DFT results

| compound | symmetry | system | observed | method | remark | CBM effective mass [m_e] |
|---|---|---|---|---|---|---|
| NaLi2Sb | No. 225 | - | - | WC | - | 0.27 |
| Na4Mg3ZnAs4 | No. 121 | - | - | DFT (PBEsol) | - | 0.09 |
| Li2SiN2 | No. 139 | - | - | optB86b-vdW | - | 0.35 |
| Sc2GaN3 | No. 139 | under uniaxial strain of -1.5% in the [001] direction | - | DFT (PBEsol) | - | 0.24 |
| GaAl2N3 | No. 139 | -2.25% (100) biaxial strain, out-of-plane dimension fixed | - | DFT (PBEsol) | - | 0.47 |
| GaAlN2 | No. 160 | (0001) in-plane biaxial strain of -1.6% | - | DFT (PBE) | - | 0.23 |
| cubic gallium phosphide | - | +2.4% (001) biaxial strain, out-of-plane dimension fixed | GaP (F-43m): electron mass = 0.25 m_e (n-type, cyclotron mass, B along [100], pulsed-field cyclotron resonance) | SCAN | doubtful | 0.10 |
| rock-salt cesium fluoride | - | -3% (001) biaxial strain, out-of-plane dimension fixed | - | DFT (PBEsol) | - | 0.57 |
| YGaN2 | No. 115 | (001) in-plane biaxial strain of -3% | - | DFT (PBEsol) | - | 0.23 |
| Li2MoO4 | Fd-3m | - | - | DFT (PBEsol) | - | 2.28 |
| α-NaFeO2-type potassium bismuth sulfide | - | fixed TlBiS2 cell | - | DFT (PBE) | - | 0.25 |
| boron nitride | No. 187 | - | - | rev-vdW-DF2 | - | 0.83 |
| CdMgTe2 | No. 160 | - | - | DFT (PBEsol) | - | 0.11 |
| antifluorite lithium sulfide | - | (111) in-plane biaxial strain of +1.2% | - | DFT (PBEsol) | - | 0.40 |
| germanium carbide | No. 166 | under uniaxial strain of +2.4% in the [0001] direction | - | DFT (PBEsol) | doubtful: the gap is so narrow that the bands may be inverted | 0.28 |
| K3Na5S4 | No. 215 | - | - | DFT-LDA | - | 0.30 |
| MgZnSe2 | No. 160 | - | - | r2SCAN+D3(BJ) | - | 0.16 |
| orthorhombic iron(II) disulfide | - | at 5 GPa | - | DFT (PBEsol) | - | 1.43 |
| rock-salt strontium sulfide | - | under uniaxial strain of -1.2% in the [111] direction | - | DFT (r2SCAN) | - | 0.41 |
| antifluorite Na2Se | Fm-3m | - | - | mBJ | - | 0.38 |
| rutile SnO2 | P42/mnm | at 6 GPa | SnO2 (P42/mnm) at ambient pressure: electron mass = 0.3 m_e (density-of-states) | GLLB-SC | - | 0.26 |
| 3C-SiC | F-43m | -1% uniaxial strain along [001] | unstrained SiC (3C, F-43m): electron mass = 0.32 m_e (conductivity) | DFT (PBE) | - | 0.30 |
| silver thiogallate | No. 122 | fixed AgGaSe2 cell | - | DFT (PBE) | - | 0.10 |
| InAlP2 | No. 156 | (0001) in-plane biaxial strain of -1.6% | - | PBE+SOC | - | 0.37 |
| GaBNP | No. 156 | - | - | TPSS | - | 0.22 |
| layered LCO | - | (10-10) in-plane biaxial strain of -1% | - | DFT (PBEsol) | doubtful | 1.53 |
| zinc-blende cadmium telluride | - | +2.4% (001) biaxial strain, out-of-plane dimension fixed | unstrained CdTe (F-43m): electron mass = 0.1 m_e (298 K) | DFT (PBEsol) | - | 0.05 |
| wurtzite boron phosphide | No. 186 | - | BP (zincblende, F-43m): electron mass = 0.67 m_e (300 K) | DFT-LDA | - | 0.33 |
| Sc2AlN3 | No. 139 | under uniaxial strain of +3% in the [001] direction | - | DFT (PBEsol) | doubtful: the gap is so narrow that the bands may be inverted | 0.18 |
| CdZnO2 | No. 115 | - | - | DFT (r2SCAN) | - | 0.08 |
| zinc silicon nitride | No. 156 | - | - | DFT (PBE) | - | 0.21 |
| cubic boron arsenide | - | - | - | MS2 | - | 0.30 |